First-principles data

HSE06 predicts that Ca10Ac5P4NI20 (space group P1) has a computed electronic band gap of 2.80 eV.
HSE06 gives Sr9Bi2Te6 (space group Cmc21, No. 36) a computed electronic band gap of 1.13 eV.